Compound	Space group	Case	Method	Remark	Mean electron effective mass [m_e]
ordered Mg0.75Cd0.25H2	Cmmm, #65	-	PBE+D3(BJ)	-	0.37
ordered Zn0.5Cd0.5Ge0.5Si0.5O3	R3, #146	-	r2SCAN	-	0.28
Li4TeSeO8	Amm2, #38	-	r2SCAN	-	0.72
ordered In0.5Al1.5BP3	Cm, #8	-	PBEsol	-	0.35
ZrNCl	R-3m, #166	nanosheet, 1-layer	LDA	-	0.58
ZrSn2GeSi2N8	Pm, #6	-	mBJ	-	0.38
W4Te3SSe4	Pm	-	r2SCAN+rVV10	-	0.48
ordered AlAs0.25P0.75	Cm, #8	-	PBEsol	doubtful	0.32
BaCaPt3O8	R3m	-	PBE	-	1.96
H4SnN2F2	C2/m, #12	nanosheet, thickness of 2 layers	r2SCAN+D3(BJ)	-	0.42
CdCl2	R-3m, #166	nanosheet, 1-layer	PBE+D3(BJ)	-	0.47
Cd12S10TeSe	P1, #1	-	LDA	-	0.08
ordered MoSSe0.5Te0.5	Pm, #6	nanosheet, 1-layer	PBE+D3(BJ)	doubtful	1.12
CrOCl	Pmmn, #59	nanosheet, 1-layer	r2SCAN	-	1.16
Pb3Si2GeCl18	R32, #155	-	PBE+D3(BJ)	-	3.84
B2Nb2S7O	Cm, #8	-	PBEsol	doubtful: the gap is so narrow that the bands may be inverted	0.56
YScInN3	Imm2, #44	-	rVV10	-	0.41
Y2Ni2SiTe	R3m, #160	-	LDA	-	0.52
WTeMoO9	Amm2, #38	-	PBE	-	0.34
InAlS3	Cm	sheet, 3 layers	PBE+D3	doubtful	0.42
SrMgHfTiO6	Pmmm, #47	-	PBEsol	-	0.43
ordered Sc0.5In0.5N	Pmmn, #59	-	r2SCAN	doubtful	0.75
ordered Sn0.5Si2.5N4	Pm, #6	-	r2SCAN	-	0.53
Hf2ZrS6	C2/m, #12	-	PBE+D3(BJ)	doubtful	0.57
HfS3	P21/m	-	LDA	-	0.63
ordered YGaAl0.5In0.5N3	P1, #1	-	r2SCAN+D3(BJ)-ATM	-	0.37
Al3InO6	R3	-	r2SCAN	-	0.40
rhombohedral GeSe	R3m, #160	nanosheet, 1-layer	rev-vdW-DF2	-	0.32
Ti3F6Br4Cl2	C2/m, #12	-	PBE+D3(BJ)	doubtful	1.49
hexagonal GaS	-	nanosheet, thickness of 3 layers	PBE+D3(BJ)	-	0.51
BiSbSe2Te	R-3m	-	PBEsol+D3	-	0.11
Ag4SO	P-43m, #215	-	BLYP	-	0.35